First-principles data

Task: estimate the rev-vdW-DF2 result for N(CH$_{3}$)$_{2}$(a) → CH$_{3}$NCH$_{2}$(a) + H(a) on CoSi(100)-Co/Si (remark: not checked against measurements).
Answer: reaction energy E$_{rxn}$, non-interacting separate adsorbates 0.25 eV

Q: What does PBEsol (partly with r2SCAN force constants) + T-matrix and Boltzmann transport give for Ca$_\text{Al}$ in α-aluminum oxide (space group #167) (BTE-RTA, T = 300 K, q = -1, n$_{def}$ = 1e20 cm⁻³, carrier-phonon scattering not included) (remark: the same calculation in r2SCAN missed its lab check on dopants that give free carriers; the defect's scattering is probably a little low)?
A: The phonon frequency at 50% cumulative lattice thermal conductivity is 4.1 THz and the phonon mean free path ℓ at which the normalised accumulated κ is 50% is 50 nm.

Task: estimate the DFT (PBEsol) result for rutile TiO2 with 2 B for Ti and 1 O vacancy in 12 formula units (lowest arrangement found, stress-free, space group P1, the ideal rutile cell's axes a ≤ b, single domain at 0 K and fixed strain) (remark: the same calculation in r2SCAN+rVV10 missed its lab check; the rutile cell is partly reconstructed; the rutile cell can't hold a distortion that may lower it; the cell is polar, so this may be a frozen ferroelectric's response; undoped rutile TiO2 comes out much too soft).
Answer: c-axis relative permittivity between −1 and +1 MV/cm 92.3, P$_{ind}$ (1 MV/cm, c axis, stiffer polarity) 8.04 μC/cm², volumetric energy density stored at a c-axis bias of 1 MV/cm of the stiffer polarity 3.97 J/cm³, electric polarisation induced by a 1 MV/cm field in the more polarisable sense of the c axis 8.13 μC/cm² and stored energy density at 1 MV/cm along c (softer field polarity) 4.03 J/cm³

Task: estimate the LAK with a full core hole on r2SCAN geometries result for an O atom (neighbours Zn at 1.90 Å (which has 4 O), In at 2.10 Å (6 O), In at 2.21 Å (6 O)) in In-Ga-Zn oxide (amorphous, 1:1:2 metal atomic ratio) (defect-free, melt-quenched sample 1, broadened by 1 eV, energy scale aligned to the experimental peak of ZnO) (remark: such values missed their lab check; a learned potential made the glass).
Answer: photon energy at which the O K-edge absorption cross section first reaches 0.25 Mb 531.10 eV, normalized first moment of the O K-edge XAS spectrum over 528–548 eV 538.12 eV, energy of the 1st of 2 peaks in the oxygen K-edge X-ray absorption spectrum 533.0 eV and E$_{peak}$ (O K-edge XAS, 2nd of 2 peaks) 537.9 eV